Calculations on Ir self-diffusion along the coincidence interface of Ir(111) with Ta-terminated WC-type TaN(0001) (matched at 16:13 surface cells, rotated by 13.9°, TaN strained by 2.7% and 2.7%) with r²SCAN (remark: this method missed its lab check; an idealized interface) yield a vacancy formation energy of Ir of 1.12 eV and an Ir self-interstitial formation energy of 4.15 eV.